Simulation summary

According to r²SCAN+rVV10, a film of AlP(100) on Cu2ZnSiTe4(001) has an interface separation energy of 0.735 J m⁻², a minimum distance across the interface d_min of 2.19 Å and a potential step due to the interface dipole of 0.249 eV.
According to r²SCAN+rVV10, Fm-3m HfN(100) on Ibam SiSe2(110) (remark: this method failed a lab check: work of separation) has an interface separation energy of 1.22 J m⁻².
According to r²SCAN+rVV10, a film of LiAlGe(110) on monoclinic Ga2O3(100) has an interface separation energy of 0.823 J m⁻², a minimum distance across the interface d_min of 1.87 Å and a potential step due to the interface dipole of 0.00427 eV.
According to r²SCAN+rVV10, a film of BaSe3(100) on InAs(111)A has an interface separation energy of 1.04 J m⁻², a minimum distance across the interface d_min of 2.49 Å and a potential step due to the interface dipole of 0.408 eV.